First-principles data

According to RPBE, interstitial O at the asymmetric 52.2° grain boundary (3 -4 0)/(2 -11 10) (Σ75) in fcc Rh (site ranked 1 of 164 from the most stable by a learned potential, 0.92 solute atoms per nm²) (remark: not checked against measurements) has a solute segregation energy with respect to the most stable solute site in bulk Rh (negative for attraction) of -1.72 eV.